DFT results

formula; system; theory; remark; initial-state O 1s core-level shift (CLS) from the mean O binding energy in the defect-free film [eV]; initial-state O 1s core-level binding energy shift relative to the same atom in the defect-free structure [eV]
In-Ga-Zn oxide (amorphous, 1:1:4 metal atomic ratio); "O atom (bonded to 4 Zn; 2.76 Å from the defect) at an O vacancy holding two H (charge 0; as two H on metals; the missing O was bonded to 1 In, 1 Ga and 2 Zn; nearest metals Ga at 1.8 Å, Zn at 2.1 Å, In at 2.4 Å, Zn at 2.6 Å and Ga at 3.3 Å)"; DFT-r2SCAN; "not checked against measurements; a learned potential made the glass; with the core hole its sign may differ"; 0.15; -0.05
amorphous gallium-zinc oxide (5:1 Ga:Zn); "O atom (bonded to 2 Ga and 1 Zn; 2.37 Å from the defect) at an O vacancy (charge +2; the missing O was bonded to 3 Ga; nearest metals Ga at 1.8 Å, Ga at 2.4 Å, Ga at 2.6 Å, Ga at 2.9 Å and Ga at 3.3 Å)"; DFT-r2SCAN; "not checked against measurements; a learned potential made the glass; includes a lasting rearrangement of the glass; without the cell's charged background, about 0.2 eV higher per unit of positive charge; with the core hole its sign may differ"; 0.07; 0.28